At the DFT (PBEsol) level, diffusion of the pair of substitutional Si and a vacancy on Ta sites along the (0001) twin boundary in WC-type TaN (remark: not checked against measurements; not relaxed in its magnetic state) shows a segregation energy from the same defect in bulk TaN (negative if bound) of -1.10 eV.